HSE06 predicts that CrB-type LaGa (space group Cmcm) has a density of electronic states g(E) within roughly 0.2 eV on either side of the Fermi level of 0.583 states/eV per atom and an average Fermi velocity of 2.595 10⁵ m/s.
HSE06 gives Nb4VRu (space group P4/mmm) a density of electronic states g(E) within roughly 0.2 eV on either side of the Fermi level of 0.730 states/eV per atom.
LDA predicts that a Nb2W2Mo(0 1 0) slab (space group Fmm2) (d_slab = 4.5 Å) has a density of electronic states g(E) within roughly 0.2 eV on either side of the Fermi level of 1.139 states/eV per atom.
r2SCAN predicts that a Sr2Pd(1 0 0) slab (space group I4/mcm) (d_slab = 11.1 Å) has a density of electronic states g(E) within roughly 0.2 eV on either side of the Fermi level of 0.511 states/eV per atom.
SOGGA gives NbAu2 (space group Cmcm) a density of electronic states g(E) within roughly 0.2 eV on either side of the Fermi level of 0.587 states/eV per atom.
r2SCAN gives Ti3In (space group Pm-3m) a density of electronic states g(E) within roughly 0.2 eV on either side of the Fermi level of 1.014 states/eV per atom.
PBEsol+SOC gives NpOSe (space group P4/nmm) (remark: doubtful) a density of electronic states g(E) within roughly 0.2 eV on either side of the Fermi level of 1.491 states/eV per atom.
LDA predicts that RuPtNi2 (space group I-4m2) has a density of electronic states g(E) within roughly 0.2 eV on either side of the Fermi level of 1.362 states/eV per atom and an average Fermi velocity of 2.557 10⁵ m/s.
LDA gives an Y3Ir(1 0 0) slab (space group Pnma) (d_slab = 10.7 Å) a density of electronic states g(E) within roughly 0.2 eV on either side of the Fermi level of 1.371 states/eV per atom.
LDA predicts that a (110)-oriented film of MgSc3In2 (~8 Å thick) has a density of electronic states g(E) within roughly 0.2 eV on either side of the Fermi level of 1.386 states/eV per atom.
HSE06 gives an In8Al(1 0 0) slab (space group I4/mmm) (d_slab = 20.3 Å) a density of electronic states g(E) within roughly 0.2 eV on either side of the Fermi level of 0.414 states/eV per atom.
LDA predicts that AgIn4 (space group I4/m) has a density of electronic states g(E) within roughly 0.2 eV on either side of the Fermi level of 0.456 states/eV per atom.
BEEF-vdW gives a (11-20)-oriented film of PtPdNi2 (~8 Å thick) a density of electronic states g(E) within roughly 0.2 eV on either side of the Fermi level of 1.521 states/eV per atom, a degree of spin polarisation around E_F of -68.80 % and a largest atomic spin magnetic moment of 0.890 μ_B.
LDA predicts that the (110) surface of Ir8Ni (space group I4/mmm) (11.4 Å film) has a density of electronic states g(E) within roughly 0.2 eV on either side of the Fermi level of 1.271 states/eV per atom.
PBEsol gives a (010)-oriented film of YPd6Zn5 (film thickness ca. 12 Å, Miller indices {110} in the underlying tetragonal lattice, Li substitution at the outermost Pd positions) a density of electronic states g(E) within roughly 0.2 eV on either side of the Fermi level of 0.469 states/eV per atom.
PBEsol gives the (11-20) surface of Mg3Y2Au4 (space group P-3m1) (9.5 Å film) (remark: doubtful) a density of electronic states g(E) within roughly 0.2 eV on either side of the Fermi level of 0.621 states/eV per atom.
PBEsol predicts that a La3ZnIn2(1 0 1) slab (space group P4/mmm) (d_slab = 10.8 Å) has a density of electronic states g(E) within roughly 0.2 eV on either side of the Fermi level of 1.048 states/eV per atom.
SCAN+rVV10 predicts that an In3Se4(1 1 0) slab (space group C2/m) (d_slab = 11.4 Å) has a density of electronic states g(E) within roughly 0.2 eV on either side of the Fermi level of 0.234 states/eV per atom.
HSE06 gives a Ti2TaNi(1 1 0) slab (space group P4/mmm) (d_slab = 8.4 Å) a density of electronic states g(E) within roughly 0.2 eV on either side of the Fermi level of 0.644 states/eV per atom.
r2SCAN gives the (100) surface of W2TiVO8 (space group Imm2) (10.1 Å film) a density of electronic states g(E) within roughly 0.2 eV on either side of the Fermi level of 0.254 states/eV per atom, a degree of spin polarisation around E_F of -10.75 % and a largest atomic spin magnetic moment of 1.359 μ_B.
HSE06 gives the (1 0 0) facet of TiSi (titanium monosilicide) (space group Cmmm) (d_slab = 9.0 Å) a density of electronic states g(E) within roughly 0.2 eV on either side of the Fermi level of 0.513 states/eV per atom.
r²SCAN+SOC gives a TiWB2(0 1 0) slab (space group Pmc21) (d_slab = 9.0 Å) a density of electronic states g(E) within roughly 0.2 eV on either side of the Fermi level of 0.449 states/eV per atom.
r²SCAN+SOC gives the (110) surface of Ti4AuZn (space group P4/mmm) (8.5 Å film) a density of electronic states g(E) within roughly 0.2 eV on either side of the Fermi level of 1.318 states/eV per atom.
BLYP gives a Hf2CoNi6(0 0 1) slab (space group C2/m) (d_slab = 17.8 Å) a density of electronic states g(E) within roughly 0.2 eV on either side of the Fermi level of 1.064 states/eV per atom, a degree of spin polarisation around E_F of -22.08 % and a largest atomic spin magnetic moment of 0.748 μ_B.
PBEsol gives a (001)-oriented film of NbNi3 (~14 Å thick, outermost Nb replaced by Sn) a density of electronic states g(E) within roughly 0.2 eV on either side of the Fermi level of 0.750 states/eV per atom.
r2SCAN gives a HfRhNiZn(1 0 0) slab (space group I-4m2) (d_slab = 10.1 Å) a density of electronic states g(E) within roughly 0.2 eV on either side of the Fermi level of 0.531 states/eV per atom.
rVV10 predicts that a two-dimensional crystal of SnAsTe3 (space group R3m) (layer number N = 1) has a density of electronic states g(E) within roughly 0.2 eV on either side of the Fermi level of 0.579 states/eV per atom.
vdW-DF2 gives a (100)-oriented film of LaPdGe2Si (thickness ≈ 11 Å, indices referred to the ordered cell) a density of electronic states g(E) within roughly 0.2 eV on either side of the Fermi level of 0.422 states/eV per atom.
r2SCAN predicts that a RhNi4(1 0 1) slab (space group I4/m) (d_slab = 9.0 Å) has a density of electronic states g(E) within roughly 0.2 eV on either side of the Fermi level of 1.095 states/eV per atom, a degree of spin polarisation around E_F of -74.26 % and a largest atomic spin magnetic moment of 1.008 μ_B.
HSE06 gives a Ca3Ni2Ga4(0 1 0) slab (space group C2/m) (d_slab = 6.4 Å) a density of electronic states g(E) within roughly 0.2 eV on either side of the Fermi level of 0.493 states/eV per atom.
r²SCAN-L predicts that the (101) surface of NbNi2Zn3 (space group P4/mmm) (10.9 Å film) has a density of electronic states g(E) within roughly 0.2 eV on either side of the Fermi level of 0.676 states/eV per atom.
MS-B86bl gives a HfPt2Cu(1 0 0) slab (space group I4/mmm) (d_slab = 7.9 Å) a density of electronic states g(E) within roughly 0.2 eV on either side of the Fermi level of 0.831 states/eV per atom.